We ran r2SCAN+rVV10 on the band of the skeletal bend at C bonded to O and W (mixed with the skeletal bend at W bonded to five C and four Mo; skeletal bend at C bonded to three Mo, O and W; 3 modes per cell) at the reacting site after the step W(CO)6 → W(CO)5* + CO* on pristine Mo(110) slab (1.1 nm² cell) (remark: the product may have lower forms) and found that its contribution of the assigned motion to the band is 23 %. We ran r2SCAN+rVV10 on the band of the bend of OH bonded to Si (mixed with the Si-O stretch of OH bonded to Si; motion of the slab's own bonds; the higher in wavenumber of 2 such; one mode per cell) at the reacting site before the step O-MoCl4* + BEt3 → O-MoEtCl3* + BEt2Cl (earlier: MoCl5 binds at O-H and loses Cl as HCl) on low-cristobalite SiO2(101) (single-silanol coverage: 4.9 nm⁻²) (1.6 nm² cell) and found that its contribution of the assigned motion to the band is 58 %.